r2SCAN ΔSCF on r2SCAN+rVV10 geometries gives an O atom (bonded to H and C, and to 2 La of the surface) of intact adsorbed HCOOH on bare hexagonal La2O3(0001) (coverage 0.83 per nm²) (remark: not checked against measurements; at best metastable, as a reacted form is lower; a bond of the surface opens) an initial-state part of the O 1s BE shift, referenced to O bonded to H and C in gaseous HCOOH of -1.43 eV.
PBEsol on r2SCAN geometries gives the point defect $\mathrm{Sn_{Al}}$ in Mo$_{3}$Al (Pm$\bar{3}$n) (element-rich limits at μ$_{i}$ = μ$_{i}$(pure element) or where a vacancy formation energy reaches zero, other compounds neglected) (remark: not checked against measurements) a solution energy of Sn under Mo-rich conditions, relative to bulk Sn of 0.12 eV and a solution energy of Sn under Al-rich conditions, relative to bulk Sn of 1.08 eV.